First-principles data

Within PET-OMat-S (machine-learned potential), a neutral In-on-Ga antisite in MgIn4Ga4 (space group I4/mmm) (27-atom cell, from the pure elements) (remark: doubtful: it relaxed to a cell whose proportions differ from the given one's by over 8%) is found to have a formation enthalpy of -0.03 eV. Within r2SCAN meta-GGA, a neutral vacant Y site (Va_Y) in YCu3O4 (space group No. 223) (32 atoms per supercell, pure elements as reference) is found to have a formation enthalpy of 7.95 eV. A neutral vacant In site (Va_In) in Pd5In (space group No. 155) (supercell size: 24 atoms, chemical potential limit: Pd-rich) was studied in DFT (PBEsol), where its formation enthalpy equals 1.85 eV. Within PET-OMat-S (machine-learned potential), a neutral V vacancy in Hf3VCN3 (space group Amm2) (32-atom cell, from the pure elements) is found to have a formation enthalpy of 2.21 eV. A neutral Al-on-Ga antisite (site 1 of 2) in Ga3AlN4 (space group I-42m) (32-atom cell, from the pure elements) was studied in SCAN (remark: doubtful: it includes the strain energy of another functional's geometry), where its formation enthalpy equals -2.10 eV. Within PET-MAD-S 1.6 (machine-learned potential), a neutral vacant C site (Va_C) in Zr3C2Sn MAX phase (36 atoms per supercell, pure elements as reference) is found to have a formation enthalpy of 2.71 eV. Within HSE06 hybrid DFT, a neutral Sb-on-In antisite (Sb_In) (site 6 of 6) in In6GaSb7 (space group No. 1) (28 atoms per supercell, pure elements as reference) (remark: doubtful: it includes the strain energy of another functional's geometry) is found to have a formation enthalpy of 1.88 eV. Within DFT (PBEsol), a neutral Ga-on-As antisite (next to 2 Al and 2 Ga) in GaAl5P4As2 (space group Cm) (36-atom cell, from the pure elements) (remark: doubtful) is found to have a formation enthalpy of 2.59 eV. Within mBEEF, a neutral vacant Hf site (Va_Hf) (4-fold site) in Hf5Pt3 (space group No. 140) (supercell size: 32 atoms, chemical potential limit: Hf-rich) (remark: doubtful: it includes the strain energy of another functional's geometry) is found to have a formation enthalpy of 2.24 eV. Within PET-OMAD-S (machine-learned potential), a neutral vacant Al site (Va_Al) (site 4 of 5) in Sr2AuAl7 (space group No. 99) (40 atoms per supercell, pure elements as reference) is found to have a formation enthalpy of 1.50 eV. A neutral vacant W site (Va_W) in TiW2NbSe8 (space group No. 187) (36 atoms per supercell, pure elements as reference) was studied in r2SCAN+rVV10, where its formation enthalpy equals 5.01 eV. A neutral Sb-on-Bi antisite (Sb_Bi) in IrBiSb (space group No. 2) (36 atoms per supercell, pure elements as reference) was studied in DFT (PBEsol), where its formation enthalpy equals -0.42 eV. Neutral O at an interstitial site (O_i) in Hf6CN5 (space group No. 10) (24 atoms per supercell, pure elements as reference) was studied in HSE06 hybrid DFT (remark: doubtful: it includes the strain energy of another functional's geometry), where its formation enthalpy equals 0.00 eV. A neutral In interstitial in In2NP (space group Pmm2) (24-atom cell, from the pure elements) was studied in DFT (PBEsol), where its formation enthalpy equals 2.39 eV. Within OFR2, a neutral vacant Al site (Va_Al) (4-fold site) in LaGaAl3 (space group No. 107) (45 atoms per supercell, pure elements as reference) (remark: doubtful: it includes the strain energy of another functional's geometry) is found to have a formation enthalpy of 0.81 eV. A neutral Rh-on-Pd antisite (Rh_Pd) in Sc4Rh2PdZn (space group No. 166) (32 atoms per supercell, pure elements as reference) was studied in rev-vdW-DF2 (remark: doubtful: it includes the strain energy of another functional's geometry), where its formation enthalpy equals -0.25 eV. A neutral S-on-Se antisite (S_Se) (site 3 of 4) in In5Ga3Se4S4 (space group No. 1) (32 atoms per supercell, pure elements as reference) was studied in r2SCAN+D3(BJ)-ATM, where its formation enthalpy equals -0.26 eV. Within DFT (PBEsol), a neutral vacant Ag site (Va_Ag) (next to 11 Ag and 1 Cr) in CrAg8 (space group No. 139) (supercell size: 27 atoms, chemical potential limit: Cr-rich) is found to have a formation enthalpy of 1.17 eV. Within HSE06 hybrid DFT, a neutral vacant B site (Va_B) in WB2 (space group No. 166) (supercell size: 36 atoms, chemical potential limit: B-rich) (remark: doubtful: it includes the strain energy of another functional's geometry) is found to have a formation enthalpy of 3.98 eV. A neutral vacant Ir site (Va_Ir) in Fe7Ir (space group No. 139) (supercell size: 32 atoms, chemical potential limit: Ir-rich) was studied in MS0 (remark: doubtful: it includes the strain energy of another functional's geometry), where its formation enthalpy equals 3.00 eV. A neutral Ag interstitial in Ca6Ag16N (space group Im-3m) (46-atom cell, from the pure elements) was studied in r2SCAN+D3(BJ)-ATM, where its formation enthalpy equals 1.99 eV. Within r2SCAN meta-GGA, a neutral vacant Ge site (Va_Ge) (site 1 of 6) in Sn3Ge3Si (space group No. 1) (42 atoms per supercell, pure elements as reference) is found to have a formation enthalpy of 2.05 eV. Within r2SCAN+rVV10, a neutral Al-on-Ni antisite (Al_Ni) (site 2 of 3) in CoPtNi3Al3 (space group No. 6) (24 atoms per supercell, pure elements as reference) is found to have a formation enthalpy of 0.15 eV. Within r2SCAN+D3(BJ)-ATM, a neutral vacant Ga site (Va_Ga) (site 2 of 5) in ordered GaAs0.125Sb0.875 (space group No. 38) (32 atoms per supercell, pure elements as reference) (remark: doubtful: it includes the strain energy of another functional's geometry) is found to have a formation enthalpy of 2.46 eV. A neutral Ru self-interstitial (Ru_i) in RuAgSn4 (space group No. 69) (24 atoms per supercell, pure elements as reference) was studied in PET-OMAD-S (machine-learned potential), where its formation enthalpy equals 0.85 eV. Within DFT (PBEsol), a neutral vacant Ge site (Va_Ge) (site 2 of 5) in ordered Sn0.1Si0.4Ge0.5 (space group No. 160) (30 atoms per supercell, pure elements as reference) (remark: doubtful: it relaxed to a cell whose proportions differ from the given one's by over 8%) is found to have a formation enthalpy of 2.44 eV. Within MS-PBEl, a neutral La self-interstitial (La_i) in La2Pt3Zn4In (space group No. 115) (30 atoms per supercell, pure elements as reference) (remark: doubtful: it includes the strain energy of another functional's geometry) is found to have a formation enthalpy of 2.92 eV. Within rev-vdW-DF2, a neutral vacant Pt site (Va_Pt) (site 1 of 2) in HfPt4Se10 (space group No. 164) (45 atoms per supercell, pure elements as reference) (remark: doubtful: it includes the strain energy of another functional's geometry) is found to have a formation enthalpy of 3.11 eV. A neutral Pb-on-Te antisite (Pb_Te) in Pb4SSe2Te (space group No. 10) (32 atoms per supercell, pure elements as reference) was studied in DFT (PBEsol) (remark: doubtful), where its formation enthalpy equals 2.38 eV. Within r2SCAN+D3(BJ), a neutral vacant As site (Va_As) (site 2 of 3) in In2Ga4As5Sb (space group No. 5) (24 atoms per supercell, pure elements as reference) (remark: doubtful: it includes the strain energy of another functional's geometry) is found to have a formation enthalpy of 3.04 eV. Neutral F at an interstitial site (F_i) in RbGeSbBr6 (space group No. 149) (27 atoms per supercell, pure elements as reference) was studied in r2SCAN meta-GGA, where its formation enthalpy equals -0.15 eV. Within HSE06 hybrid DFT, a neutral vacant H site (Va_H) in CeIrAlH2 (space group No. 194) (30 atoms per supercell, pure elements as reference) (remark: doubtful: it includes the strain energy of another functional's geometry) is found to have a formation enthalpy of -3.16 eV.